## the second transition state in the aqueous cleavage of the Si-O bond of SiF3-OTi(OH)3 (a cluster model of a silicate of Ti) by HF, 3 further explicit waters, etchant at 1 mol/L, associative path; at this point: 2 H transfers
ωB97M-V/SMD//B3LYP-D4 results
WBI(Si–O_leaving): 0.72
IAO atomic charge at the Si centre: 2.04 e
partial charge on the leaving oxygen from intrinsic atomic orbital analysis: -0.94 e